- *Al(CH3)Cl2 → *Al(CH3)Cl + *Cl over Ru(0001): rev-vdW-DF2 (remark: this method missed its lab check; the path may not begin at the reactant's pose; no saddle, as the path falls straight to the products) energy of the proposed path's top relative to the gas-phase reactant -2.33 eV